DFT results

Calculations on AlAs (F-43m) with O on 6.25% of the As sites (1.4×10²¹ cm⁻³) (periodic array of neutral dopants, at the undoped r2SCAN lattice, site symmetry 3m, no spin-orbit coupling) with DFT-r2SCAN (remark: not checked against measurements) yield a share of the conduction band edge on O of 0.7 % and a spin splitting of the conduction band edge (minority minus majority) of 0.055 eV.